compound & symmetry & functional & result \\
\hline
Ag1 Ba1 P1 & P-6m2 & r2SCAN & enthalpy of formation -0.87 eV per atom \\
Ga2 Li1 O6 Sb1 & P1 & r2SCAN+U & atomic volume 11.0 Å3/atom \\
Fe1 Ni4 O5 & C2/m & r2SCAN linear response, Monte Carlo & T_N (linear response) 441 K \\
As1 Hg4 I1 & P4/nbm & r2SCAN+rVV10 & density ρ 9.20 g/cm^3; energy relative to competing phases 106 meV per atom; cohesive energy (E_coh) 1.26 eV per atom; DOS at the Fermi level 0.11 per eV per atom \\